DFT results

| Crystal | Case | Method | Remark | Result |
|---|---|---|---|---|
| bare molybdenum(110) | MoO2Cl2 adsorbed on a full inhibitor layer of pyridine (bound by pyridine → C5H4N* + ½ H2; 4.6 per nm²), 1.54 nm² supercell, gas pressure 10 Pa | transition-state theory on optB88-vdW//r2SCAN+rVV10 | not checked against measurements; it binds more strongly between the inhibitors; the adsorbed precursor is ionized, so this holds only at about one per cell; with estimated vibrations | log10 θ_eq of the intact molecule at 400 °C, neglecting reactions -3.9 |
| aminated monoclinic HfO2(001), with 3.8 bridging NH2 and 3.8 bridging OH per nm² | reaction MoO2Cl2 → MoO2Cl(H)* + Cl* (addition of the surface's O-H to its oxo ligand, with what it took from the surface in brackets, in which further bonds part too), 1.06 nm² cell, gas at 10 Pa | transition-state theory on r2SCAN+rVV10 | this method missed its lab check on sticking probabilities; a lower path may exist; the saddle may be that of another motion; the slab has a lower form; with estimated vibrations | log10 of the prefactor of the reaction from the adsorbed state in s⁻¹ at 250 °C 13.1; log10[k(250 °C)/s⁻¹] for the adsorbed precursor state reacting 1.2 |
| methylated amorphous SiO2 (a model of SiOCH), with 2.8 Si-CH3 and 1.4 OH per nm² | reaction Si(NCO)4 → SiC4N4O4(CH3)* (in which the surface's Si-C bond parts, with what it took from the surface in brackets), 1.45 nm² cell | r2SCAN+rVV10 | one patch of a glass that a learned potential made; the slab may have a lower form | N–Si separation at the saddle point for the bond that forms 1.98 Å; C-C separation at the saddle point (bond formed in the reaction) 1.97 Å; Si–C separation at the saddle point for the bond that breaks 2.07 Å; minimum possible magnitude of the transition state's imaginary frequency 483 cm^-1 |
| hydrogen-passivated Si0.5Ge0.5(100)-(2×1) surface with a single H on every dimer atom | GeCl4 adsorbed, 1.22 nm² supercell, gas pressure 10 Pa | transition-state theory on r2SCAN+rVV10 | not checked against measurements; one random arrangement of the alloy | log10 θ_eq of the intact molecule at 250 °C, neglecting reactions -9.3 |
| bare tungsten(110) | reaction WOCl4 → WOCl4* (between the inhibitors) at a full inhibitor layer of butanethiol (bound by BuSH → C4H9S* + ½ H2; 6.1 per nm²), less one molecule per cell,, surface cell area 1.48 nm² | optB88-vdW//r2SCAN+rVV10 | not checked against measurements; a lower path may exist; its electronic state is in doubt; the adsorbed precursor is ionized, so this holds only at about one per cell; the inhibitors move aside, over an unknown barrier; the reference layer relaxed to a lower form; the top may be a constrained point on the way into the layer | transition-state energy relative to the adsorbed state 0.25 eV |
| bare Cu(111) | reaction [C4H9S]* + TiI4 → I* + [C4H9S]TiI3 at a full inhibitor layer of butanethiol (bound by BuSH → C4H9S* + ½ H2; 6.1 per nm²), 1.48 nm² cell, gas at 10 Pa | transition-state theory on r2SCAN+rVV10 | not checked against measurements; a higher saddle may lie on the way; an inhibitor lifts off the surface, over an unknown barrier; from a constrained structure, not a true saddle; includes a rearrangement of the surface; the separated products may be too high; the top may be a constrained point on the way into the layer; with estimated vibrations | log10 of the net rate per site in s⁻¹ at 250 °C, for this reaction in the absence of competing ones -21.0; log10 of the net rate per site in s⁻¹ at 400 °C, for this reaction in the absence of competing ones -16.5; log10 of the net rate per site in s⁻¹ at 550 °C, for this reaction in the absence of competing ones -13.5 |
| amorphous MoO3 with 4.1 OH per nm² (a model of molybdenum's native oxide), carrying the product of Ru(chd)(CO)3 → Ru(chd)(CO)2* + CO | reaction Ru(chd)(CO)2* + H2 → RuH(chd)(CO)2* + H* (with that H on an atom that held the fragment), 1.46 nm² cell | optB88-vdW//r2SCAN+rVV10 | not checked against measurements; a spin crossing wasn't calculated; one patch of a glass that a learned potential made; the precursor's own reaction is doubtful | transition-state energy relative to the adsorbed state 0.92 eV; E_TS relative to the separated reactants 0.83 eV |
| Si(100)-(2×1) surface with one NH2 and one H per dimer and all NH2 groups aligned on one side of the row | reaction N-H* + Hf(MeCp)2Me(OMe) → N-Hf(MeCp)2(OMe)* + CH4 (Hf(MeCp)2Me(OMe) = methoxo(methyl)bis(methylcyclopentadienyl)hafnium), 1.18 nm² supercell, gas pressure 10 Pa | transition-state theory on ωB97M-V//r2SCAN+rVV10 | not checked against measurements | E_A (Arrhenius) for volatile product desorption at 250 °C 0.01 eV; log10(k_des/s⁻¹) of the gaseous product at 250 °C 12.6 |
| hydroxylated hexagonal La2O3(0001) slab with a surface OH concentration of 10.0 nm⁻² | reaction Ru(EtCp)2 → Ru(EtCp)* + EtCp* (Ru(EtCp)2 = bis(ethylcyclopentadienyl)ruthenium), surface cell area 1.20 nm² | optB88-vdW//r2SCAN+rVV10 | r2SCAN+rVV10 missed its lab check on barriers; crowded by its periodic images; the saddle covers only part of the step; the slab has a lower form; the surface has many forms, and lower ones may exist | transition-state energy relative to the adsorbed state 2.73 eV; E_TS relative to the separated reactants 1.63 eV |
| pristine (100) surface of TiN | Mo(CO)6 adsorbed on a full inhibitor layer of N,N-dimethylaniline (bound by PhNMe2 → C8H10N* + ½ H2; 2.2 per nm²), less one molecule per cell,, surface cell area 1.78 nm² | optB88-vdW//r2SCAN+rVV10 | not checked against measurements; its electronic state is in doubt | molecular adsorption energy, E(surface + molecule) − E(surface) − E(molecule) -1.54 eV |
| bare Mo(110) versus amorphous HfO2 with 6.7 F per nm² | initial uptake of MoCl5 with no inhibitor, precursor at 10 Pa | transition-state theory on r2SCAN+rVV10 (no better than guessing on published processes) | this method missed its lab check on sticking probabilities; first steps on ideal surfaces, not a film's selectivity; one patch of a glass that a learned potential made; the limits are for a further step that takes 1 s or no time; the slab has a lower form; this approach missed its lab check on selectivity; uptake on Mo(110) may be too high; uptake on fluorinated HfO2 may be too low | lower bound of log₁₀(r_A/r_B) with A = Mo(110) and B = fluorinated HfO2 at 400 °C 0.0; lower bound of log₁₀(r_A/r_B) with A = Mo(110) and B = fluorinated HfO2 at 550 °C 0.0; upper estimate of the decadic logarithm of the uptake-rate ratio of Mo(110) to fluorinated HfO2 at 400 °C 1.9; upper estimate of the decadic logarithm of the uptake-rate ratio of Mo(110) to fluorinated HfO2 at 550 °C 4.6 |
| bare platinum(111) | reaction C6H17N2Si* → CH2* + C5H15N2Si* at a full inhibitor layer of bis(dimethylamino)dimethylsilane (bound by SiMe2(NMe2)2 → SiC6H17N2* + ½ H2; 1.2 per nm²), surface cell area 1.67 nm² | r2SCAN+rVV10 | this method missed its lab check on layers' densities and losses | activation barrier 1.24 eV |
| bare ruthenium(0001) | H2O adsorbed on a full inhibitor layer of 1-octanethiol (bound by OctSH → C8H17S* + ½ H2; 5.7 per nm²), 1.57 nm² supercell, gas pressure 10 Pa | transition-state theory on optB88-vdW//r2SCAN+rVV10 | r2SCAN+rVV10 missed its lab check on layers' densities and losses | log10 θ_eq of the intact molecule at 250 °C, neglecting reactions -9.4 |
| bare WC(0001), ending in W | RuO4 adsorbed, 0.88 nm² cell | rev-vdW-DF2//r2SCAN+rVV10 | not checked against measurements; a bond of the adsorbed molecule is much longer than in the gas; a lower, reacted state exists | molecular adsorption energy, E(surface + molecule) − E(surface) − E(molecule) -7.18 eV |
| Co(0001), with a full layer of H in fcc hollows | reaction Ru(tmm)(CO)3 → C7H5O3Ru* + H* (by C-H scission; Ru(tmm)(CO)3 = tricarbonyl(trimethylenemethane)ruthenium), 0.84 nm² cell | r2SCAN+rVV10 | - | q_B(reacting C, TS) from Bader charge analysis -0.29 e; q_B(reacting H, TS) from Bader charge analysis -0.01 e |
| hydroxylated wurtzite ZnO(0001), with 5.6 bridging OH per nm² | reaction MoCl5 → MoCl4* + Cl* at a full inhibitor layer of aniline (bound by aniline + OH* → C6H6N* + H2O; 4.9 per nm²), less one molecule per cell,, 1.44 nm² cell | HSE06-D3(BJ)//r2SCAN+rVV10 | not checked against measurements; in the adsorbed product the ligand only bridges to the surface; its electronic state is in doubt; other bonds change too; the inhibitors move aside, over an unknown barrier; the polar slab has an unscreened field | E(adsorbed products) − E(separated reactants) -1.69 eV |